Calculations on a neutral sulfur-site vacancy (site 3 of 4) in GeSb$_{4}$S$_{7}$ in P$\bar{3}$m1 (36-atom supercell, referenced to the pure elements) with PET-OMat-S (machine-learned potential) (remark: doubtful: it includes the strain energy of another functional's geometry) yield a defect formation energy of 1.1 eV.
With PBEsol, we obtain for a neutral calcium-site vacancy (11-fold site) in Ca$_{3}$Mg$_{2}$Ga$_{4}$ in C2/m (27-atom supercell, referenced to the pure elements) a defect formation energy of 1.9 eV.
With WC, we obtain for a neutral Hf vacancy in Hf2NiAl3 in R-3m (24-atom cell, from the pure elements) (remark: doubtful: it includes the strain energy of another functional's geometry) a defect formation energy of 2.6 eV.
With PBEsol, we obtain for a neutral sulfur-site vacancy (6-fold site) in beta-CsBiS$_{2}$ (32-atom supercell, referenced to the pure elements) a defect formation energy of 1.6 eV.